[DFT (r2SCAN)] Ti4VRh3 [I4/mmm]: unscreened Drude plasma energy = 2.58 eV, minimum unscreened ħω_p over polarizations = 2.01 eV, lowest-energy plasmon = 10.23 eV, plasmonic figure of merit −ε′/ε″ at 633 nm = 0.34, solar energy absorption of an opaque layer = 36 %, T_vis of a 10 nm film = 16 %
[DFT (r2SCAN)] MgAg3Zn2 [Cmmm]: ⟨V_Bader⟩(Mg) = 5.9 Å^3, ⟨V_Bader⟩(Ag) = 21.1 Å^3, ⟨V_Bader⟩(Zn) = 14.1 Å^3